conversion of aqueous [Mn(H2O)6]²⁺ to [Mn(C6H4N3)(H2O)5]⁺ by uptake of C6H4N3⁻ and loss of H2O, ligand, in any protonation state: benzotriazole by LC-ωPBE-D3(BJ)/SMD//B3LYP-D4 with no outer waters (remark: the same calculation in ωB97M-V/SMD missed its lab check; the method's mean absolute error on like measurements is 8.8 log units; a structure keeps a stray imaginary mode) => decadic logarithm of the complexation constant at 25 °C 6.7
[Zn(H2O)6]²⁺ + C2H6O7P2²⁻ = [Zn(C2H6O7P2)(H2O)4] + 2 H2O (aqueous), ligand, in any protonation state: 1-hydroxyethane-1,1-diphosphonate by PBE0-D3(BJ)/SMD//B3LYP-D4 with no outer waters (remark: the same calculation in ωB97M-V/SMD missed its lab check; the method's mean absolute error on like measurements is 8.8 log units) => decadic logarithm of the complexation constant at 25 °C 12.9
the aqueous equilibrium [VOF4]²⁻ + F⁻ ⇌ [VOF5]³⁻ by PBE0-D3(BJ)/SMD//B3LYP-D4 with no outer waters (remark: the same calculation in ωB97M-V/SMD missed its lab check; the method's mean absolute error on like measurements is 8.8 log units) => decadic logarithm of the complexation constant at 25 °C -2.5
conversion of aqueous [Zn(H2O)6]²⁺ to [Zn(H3SiO4)(H2O)5]⁺ by uptake of H3SiO4⁻ and loss of H2O, ligand, in any protonation state: silicate by DLPNO-CCSD(T)/CBS//B3LYP-D4 plus ωB97M-V/SMD solvation with no outer waters (remark: the same calculation in ωB97M-V/SMD missed its lab check; the method's mean absolute error on like measurements is 9.5 log units) => decadic logarithm of the complexation constant at 25 °C 9.6
displacement of 3 H2O from [Ni(H2O)6]²⁺(aq) by C6H8N3O2⁻(aq) to form [Ni(C6H8N3O2)(H2O)3]⁺(aq), ligand, in any protonation state: L-histidinate by r2SCAN-D4/SMD//B3LYP-D4 with 12 explicit outer waters (remark: the same calculation in ωB97M-V/SMD missed its lab check; the method's mean absolute error on like measurements is 1.9 log units) => decadic logarithm of the complexation constant at 25 °C 14.3
formation of dissolved [Ni(C4H4O6)(H2O)5] from [Ni(H2O)6]²⁺ and C4H4O6²⁻ in water with release of H2O, ligand, in any protonation state: L-tartrate by LC-ωPBE-D3(BJ)/SMD//B3LYP-D4 with no outer waters (remark: the same calculation in ωB97M-V/SMD missed its lab check; the method's mean absolute error on like measurements is 8.8 log units) => decadic logarithm of the complexation constant at 25 °C 9.7
the aqueous equilibrium [Ga(H2O)6]³⁺ + C2H2O2S²⁻ ⇌ [Ga(C2H2O2S)(H2O)4]⁺ + 2 H2O, ligand, in any protonation state: thioglycolate by ωB97M-V/SMD//B3LYP-D4 with 12 explicit outer waters plus a DLPNO-CCSD(T) correction found without them (remark: the same calculation in ωB97M-V/SMD missed its lab check; the method's mean absolute error on like measurements is 2.3 log units) => decadic logarithm of the complexation constant at 25 °C 17.5
aqueous equilibrium [In(H2O)6]³⁺ + C10H12N2O8⁴⁻ ⇌ [In(C10H12N2O8)(H2O)2]⁻ + 4 H2O, ligand, in any protonation state: ethylenediaminetetraacetate by LC-ωPBE-D3(BJ)/SMD//B3LYP-D4 with no outer waters (remark: the same calculation in ωB97M-V/SMD missed its lab check; the method's mean absolute error on like measurements is 8.8 log units) => decadic logarithm of the complexation constant at 25 °C 62.1
aqueous equilibrium [HfF6]²⁻ + F⁻ ⇌ [HfF7]³⁻ by LC-ωPBE-D3(BJ)/SMD//B3LYP-D4 with no outer waters (remark: the same calculation in ωB97M-V/SMD missed its lab check; the method's mean absolute error on like measurements is 8.8 log units) => decadic logarithm of the complexation constant at 25 °C -4.7
aqueous-phase ligand exchange equilibrium [In(NH3)5(H2O)]³⁺ + NH3 ⇄ [In(NH3)6]³⁺ + H2O by ωB97M-V/SMD//B3LYP-D4 with 12 explicit outer waters plus a DLPNO-CCSD(T) correction found without them (remark: the same calculation in ωB97M-V/SMD missed its lab check; the method's mean absolute error on like measurements is 2.3 log units) => decadic logarithm of the complexation constant at 25 °C 1.9
the aqueous equilibrium [Fe(H2O)6]³⁺ + NO2⁻ ⇌ [Fe(NO2)(H2O)5]²⁺ + H2O, ligand, in any protonation state: nitrite by LC-ωPBE-D3(BJ)/SMD//B3LYP-D4 with no outer waters (remark: the same calculation in ωB97M-V/SMD missed its lab check; the method's mean absolute error on like measurements is 8.8 log units) => decadic logarithm of the complexation constant at 25 °C 7.7
displacement of 2 H2O from [Co(H2O)6]²⁺(aq) by C6H5O3⁻(aq) to form [Co(C6H5O3)(H2O)4]⁺(aq), ligand, in any protonation state: maltolate by ωB97M-V/SMD//B3LYP-D4 with 12 explicit outer waters (remark: this method missed its lab check; the method's mean absolute error on like measurements is 1.8 log units) => decadic logarithm of the complexation constant at 25 °C 8.4, ΔrG⦵(25 °C) -47.8 kJ mol⁻¹
aqueous-phase conversion of [Al(H2O)6]³⁺ to [AlBr(H2O)5]²⁺ by coordination of Br⁻ and loss of H2O by PBE0-D3(BJ)/SMD//B3LYP-D4 with no outer waters (remark: the same calculation in ωB97M-V/SMD missed its lab check; the method's mean absolute error on like measurements is 8.8 log units) => decadic logarithm of the complexation constant at 25 °C 3.0
the aqueous equilibrium [Fe(H2O)6]²⁺ + C2H3O2⁻ ⇌ [Fe(C2H3O2)(H2O)5]⁺ + H2O, ligand, in any protonation state: acetate by ωB97M-V/C-PCM//B3LYP-D4 with no outer waters (remark: the same calculation in ωB97M-V/SMD missed its lab check) => decadic logarithm of the complexation constant at 25 °C 11.8
aqueous-phase ligand exchange equilibrium [Fe(NH3)5(H2O)]³⁺ + NH3 ⇄ [Fe(NH3)6]³⁺ + H2O by r2SCAN-D4/SMD//B3LYP-D4 with no outer waters (remark: the same calculation in ωB97M-V/SMD missed its lab check; the method's mean absolute error on like measurements is 8.8 log units) => decadic logarithm of the complexation constant at 25 °C 6.5
[Cu(H2O)6]²⁺ + C2H6O7P2²⁻ = [Cu(C2H6O7P2)(H2O)3] + 3 H2O (aqueous), ligand, in any protonation state: 1-hydroxyethane-1,1-diphosphonate by LC-ωPBE-D3(BJ)/SMD//B3LYP-D4 with no outer waters (remark: the same calculation in ωB97M-V/SMD missed its lab check; the method's mean absolute error on like measurements is 8.8 log units) => decadic logarithm of the complexation constant at 25 °C 19.8
the aqueous equilibrium [Ru(H2O)6]³⁺ + HO2⁻ ⇌ [Ru(HO2)(H2O)5]²⁺ + H2O, ligand, in any protonation state: peroxide by LC-ωPBE-D3(BJ)/SMD//B3LYP-D4 with no outer waters (remark: the same calculation in ωB97M-V/SMD missed its lab check; the method's mean absolute error on like measurements is 8.8 log units) => decadic logarithm of the complexation constant at 25 °C 28.5
conversion of aqueous [In(CH3N5)(OH)(H2O)4]²⁺ to [In(CH2N5)(CH3N5)(OH)(H2O)3]⁺ by uptake of CH2N5⁻ and loss of H2O, ligand, in any protonation state: 5-aminotetrazolate by LC-ωPBE-D3(BJ)/SMD//B3LYP-D4 with no outer waters (remark: the same calculation in ωB97M-V/SMD missed its lab check; the method's mean absolute error on like measurements is 8.8 log units) => decadic logarithm of the complexation constant at 25 °C 7.4
conversion of aqueous [Ni(H2O)6]²⁺ to [Ni(HO2)(H2O)5]⁺ by uptake of HO2⁻ and loss of H2O, ligand, in any protonation state: peroxide by r2SCAN-D4/SMD//B3LYP-D4 with 12 explicit outer waters (remark: the same calculation in ωB97M-V/SMD missed its lab check; the method's mean absolute error on like measurements is 1.9 log units) => decadic logarithm of the complexation constant at 25 °C 5.8
displacement of 2 H2O from aqueous [Ga(H2O)6]³⁺ by one C6H4O2²⁻ ion to form [Ga(C6H4O2)(H2O)4]⁺, ligand, in any protonation state: catecholate by r2SCAN-D4/SMD//B3LYP-D4 with 12 explicit outer waters (remark: the same calculation in ωB97M-V/SMD missed its lab check; the method's mean absolute error on like measurements is 1.9 log units) => decadic logarithm of the complexation constant at 25 °C 20.0
reaction of [Cd(H2O)7]²⁺ with C3H4N2 in water to give [Cd(C3H4N2)(H2O)5]²⁺ and 2 H2O, ligand, in any protonation state: pyrazole by ωB97M-V/C-PCM//B3LYP-D4 with no outer waters (remark: the same calculation in ωB97M-V/SMD missed its lab check) => decadic logarithm of the complexation constant at 25 °C 3.4
the aqueous equilibrium [Sr(H2O)9]²⁺ + C3H2O4²⁻ ⇌ [Sr(C3H2O4)(H2O)6] + 3 H2O, ligand, in any protonation state: malonate by PBE0-D3(BJ)/SMD//B3LYP-D4 with 12 explicit outer waters (remark: the same calculation in ωB97M-V/SMD missed its lab check; the method's mean absolute error on like measurements is 2.2 log units) => decadic logarithm of the complexation constant at 25 °C 3.0
[Zn(H2O)6]²⁺ + CO3²⁻ = [Zn(HCO3)(OH)(H2O)3] + 2 H2O (aqueous), ligand, in any protonation state: carbonate by DLPNO-CCSD(T)/CBS//B3LYP-D4 plus ωB97M-V/SMD solvation with no outer waters (remark: the same calculation in ωB97M-V/SMD missed its lab check; the method's mean absolute error on like measurements is 9.5 log units) => decadic logarithm of the complexation constant at 25 °C 17.9
displacement of 2 H2O from aqueous [In(H2O)6]³⁺ by one C6H4O2²⁻ ion to form [In(C6H4O2)(H2O)4]⁺, ligand, in any protonation state: catecholate by PBE0-D3(BJ)/SMD//B3LYP-D4 with no outer waters (remark: the same calculation in ωB97M-V/SMD missed its lab check; the method's mean absolute error on like measurements is 8.8 log units) => decadic logarithm of the complexation constant at 25 °C 38.5